Simulation summary

Q: What does hybrid DFT (HSE06) give for CdTiAlGa (Pmmm) (1 + 1 superlattice)?
A: The transverse speed of sound in a polycrystal is 3.158 km/s and the elastic Debye temperature is 407.8 K.